r2SCAN predicts that PtGa (Pnma, No. 62) has a free-carrier plasma frequency of 6.46 eV, a root-mean-square Fermi velocity of 10.3 ×10⁵ m/s, a figure of merit ρ_0λ of 13.0 ×10⁻¹⁶ Ω m², a lowest plasma frequency ω_p of 4.11 eV, a maximum plasma frequency of 7.49 eV and a best-axis ρλ of 9.33 ×10⁻¹⁶ Ω m².
r2SCAN predicts that MnPd12Sn3 (P4/mmm) has a free-carrier plasma frequency of 2.86 eV, a root-mean-square Fermi velocity of 3.16 ×10⁵ m/s, a figure of merit ρ_0λ of 22.5 ×10⁻¹⁶ Ω m², a lowest plasma frequency ω_p of 2.47 eV, a maximum plasma frequency of 3.04 eV and a best-axis ρλ of 20.4 ×10⁻¹⁶ Ω m².